{"compound": "Ba2MnO4 (100)", "space_group": "I4/mmm", "system": "9.8 Å slab", "method": "r2SCAN+rVV10", "remark": "not the ground state", "magnetic moment per atom [μB per atom]": 0.46}
{"compound": "HfNb6Mo2", "system": "(001)-cut slab, with a thickness of about 9 Å, orientation given in the ordered crystal's own axes", "method": "HSEsol+SOC", "density of states N(E) averaged over approximately EF ± 0.2 eV [states/eV per atom]": 0.675}
{"compound": "TiPdSi", "space_group": "Pnma", "system": "manganese replacing titanium, Mn doping level: 25%", "method": "r²SCAN", "lattice parameter a [angstrom]": 6.295, "lattice parameter b [angstrom]": 3.781, "lattice parameter c [angstrom]": 7.397, "⟨d⟩ from the doped site to its 15 NNs [angstrom]": 2.940, "relative change in mean atomic volume [%]": -0.158}
{"compound": "Ti3Ir2NiIn2Al (010)", "space_group": "Amm2", "system": "6.3 Å slab", "method": "r2SCAN-L", "E_vac − EF [eV]": 4.39}
{"compound": "Cu8In6Sn6Bi3Sb", "space_group": "Pm", "method": "HSE", "remark": "doubtful: it includes the strain energy of another functional's geometry", "energy of mixing ΔE_mix (reference states: Cu4In3Sn3Sb2 and Cu4In3Sn3Bi2, both in space group R3m) [meV per atom]": -1.646}
{"compound": "SrCu3Si2", "space_group": "P63/mmc", "system": "As substituting for Si, 1 in 12", "method": "r²SCAN", "lattice parameter a [angstrom]": 4.033, "lattice parameter c [angstrom]": 14.44, "⟨d⟩ from the doped site to its 7 NNs [angstrom]": 2.686, "relative change in mean atomic volume [%]": 0.585}
{"compound": "Nb2CrMn3Ru6", "space_group": "C2/m", "method": "DFT-LDA", "density of states N(E) averaged over approximately EF ± 0.4 eV [states/eV per atom]": 0.977, "spin polarization ratio near the Fermi energy [%]": 35.75, "largest on-site spin moment [μ_B]": 2.971}
{"compound": "BaCaIrGa (11-20)", "space_group": "R3m", "system": "6.5 Å slab", "method": "r2SCAN+D3(BJ)-ATM+SOC", "density of states N(E) averaged over approximately EF ± 0.2 eV [states/eV per atom]": 0.747}
{"compound": "Ti5Co (10-10)", "space_group": "P63/mmc", "system": "9.4 Å slab", "method": "r²SCAN", "density of states N(E) averaged over approximately EF ± 0.2 eV [states/eV per atom]": 1.033}
{"compound": "Sc4GaGeC2 (11-20)", "space_group": "P-6m2", "system": "6.5 Å slab", "method": "r²SCAN", "E_vac − EF [eV]": 2.60}
{"compound": "Ba2MnTe3", "space_group": "Pnma", "system": "bromine replacing tellurium (site 3 of 3), site fraction 1/24", "method": "GGA-PBEsol", "remark": "not the ground state", "net spin magnetic moment per cell [μ_B]": 39, "largest on-site spin moment [μ_B]": 4.180}
{"compound": "D019 trinickel aluminide", "system": "neutral nickel monovacancy, supercell of 24 atoms", "method": "HSE12", "density of states N(E) averaged over approximately EF ± 0.4 eV [states/eV per atom]": 0.223, "spin polarization ratio near the Fermi energy [%]": 14.27, "largest on-site spin moment [μ_B]": 0.838}